Q: What does DFT (PBEsol) give for SnS2 in Fd-3m (shear strain of +2.4% between the [001] and [110] directions)?
A: The hole mass (harmonic mean over directions) is 0.775 m_e, the energy relative to the unstrained cell is 1.442 meV/atom and the shear stress is 0.834 GPa.

Task: estimate the PET-MAD-S 1.6 (machine-learned potential) result for TiSiP in P4/nmm.
Answer: volume 14.6 Å³ per atom